Crystal  Space group  System  Functional  Volume [Å³ per atom]
InAl<sub>2</sub>P<sub>3</sub>  P3m1  at p = 3 GPa  WC  21.2